First-principles data

With DFT-PBE, we obtain for BaSrNiAsO6 (space group F-43m, cubic) (remark: doubtful) an average DOS within approximately ±0.2 eV of the Fermi level of 0.302 states/eV per atom.

With PBE+D4, we obtain for MgInAlO4 (space group R3m, rhombohedral) (remark: doubtful: it includes the strain energy of another functional's geometry) a formation enthalpy of -2.51 eV/atom.

With DFT-PBEsol, we obtain for Sc2GaN3 (space group I4/mmm, tetragonal) (remark: without LO-TO splitting) a top zone-centre optical mode of 647 1/cm.

Calculations on Ga2Al4NSb5 (space group P3m1, trigonal) with PET-OMAD-S (machine-learned potential) yield a V/N of 25.9 Å3/atom.

With rev-vdW-DF2, we obtain for TaMoS3Se (space group P3m1, trigonal) (+1% uniaxial strain along [1-100]) a length of lattice vector a of 3.298 angstrom, a c-axis length of 12.43 angstrom, a density ρ of 6.451 g/cc, a mean nearest-neighbour distance of 2.465 angstrom, a distance from tantalum to the closest atom in its first coordination shell of 2.451 angstrom and a distance from tantalum to the furthest atom in its first coordination sphere of 2.593 angstrom.

Calculations on Sn2Si4C3Ge3 (space group Cm) (+2.4% biaxial strain in the (010) plane) with DFT (LDA) yield a computed band-gap energy of 0.00 eV.

Calculations on YScGaN3 (space group P3m1, trigonal) with DFT-PBE yield a hole effective mass mh* harmonically averaged over directions of 0.628 mₑ.

With hybrid DFT (HSE06), we obtain for NaBiTe2 (space group I4_1/amd, tetragonal) (+4.5% shear strain between [110] and [001]) (remark: doubtful: the cells may differ in a second way, such as a distortion that only some of them made, so their differences needn't come from the stated change) a computed band-gap energy of 0.96 eV.

Calculations on BaPb3 (space group Pm-3m, cubic) (on the lattice of CaPb3) with DFT-PBEsol yield a min. optical phonon freq. at Γ (imag. as negative) of 22.48 1/cm.

Calculations on double perovskite Ba2ScNbO6 with RPBE yield a V/N of 14.6 Å3/atom.

When unstrained SnO (P4/nmm) is measured, the smallest direct gap is 2.27 eV. Calculations on SnO (space group P4/nmm) (on the lattice of PbO) with revTPSS yield a computed direct band gap of 1.855 eV.

Calculations on Ba2S3 (space group I4_1md, tetragonal) (+1.5% uniaxial strain along [001]) with DFT-PBEsol yield a V/N of 27.6 Å3/atom.

With PBE0@PBE, we obtain for ordered In1.5Al0.5O3 (space group R3, rhombohedral) (+5.4% shear strain between [1-100] and [0001]) a computed direct band gap of 3.833 eV.

With SCAN, we obtain for D023 zirconium trialuminide (at 2.5 GPa) an average DOS within approximately ±0.2 eV of the Fermi level of 0.253 states/eV per atom.

With DFT-PBE, we obtain for Li6Hf2O7 (space group C2/c, monoclinic) (+1.5% biaxial strain in the (001) plane) a strain energy of 3.400 meV atom⁻¹ and a half-trace of the in-plane stress tensor (compression negative) of 3.762 GPa.

With hybrid DFT (HSE06), we obtain for Zn3SeTe2 (space group P3m1) a computed band-gap energy of 1.78 eV.

Calculations on TiVCo2Si2 (space group Pmc2_1, orthorhombic) (-2.4% uniaxial strain along [001]) with PET-OMat-S (machine-learned potential) yield a V/N of 12.4 Å3/atom.

With DFT-PBE, we obtain for ordered HgS0.25Se0.75 (space group Cm, monoclinic) (remark: doubtful) a formation enthalpy of -0.17 eV/atom.

With PET-OMat-S (machine-learned potential), we obtain for Mo6PtAl (space group Pm-3, cubic) (remark: without LO-TO splitting) a top zone-centre optical mode of 334 1/cm.

With DFT-PBEsol, we obtain for BaFe2ZrO6 (space group P4/mmm, tetragonal) (remark: doubtful) a V/N of 10.7 Å3/atom.

With DFT-PBEsol, we obtain for Fe2AsBr (space group P-6m2, hexagonal) (at 15 GPa) a computed band-gap energy of 0.00 eV.

With DFT-PBE, we obtain for AgAlSSe (space group R3m) (-3% biaxial strain in the (0001) plane) a min. optical phonon freq. at Γ (imag. as negative) of 39.53 1/cm.

Calculations on HgBe4Te5 (space group I-4) with PET-OMat-S (machine-learned potential) (remark: without LO-TO splitting) yield a top zone-centre optical mode of 461 1/cm.

Calculations on carobbiite (potassium fluoride) (at 7.5 GPa) with DFT-PBE yield an electron effective mass of 0.53 mₑ.